Computed values

Crystal, Symmetry, Case, Functional, Result
cubic PtSi, "Fm3̄m, No. 225", -, DFT-PBE, bulk elastic modulus 165 GPa
ordered W₀.₅Mo₀.₅S₂, -, "nanosheet, uniaxial ΔL/L0 = +2% along the in-plane direction orthogonal to a shortest lattice vector", DFT-PBE, electron band mass 0.37 mₑ
HfSiC2, P63mc, -, SevenNet-0 (machine-learned potential), bulk elastic modulus 193 GPa
trigonal Mg₂CaAs₂, "P3̄m1, No. 164", (0001) plane strained biaxially by +1.6%, GW (G0W0 from PBE), theoretical Eg (direct) 2.082 eV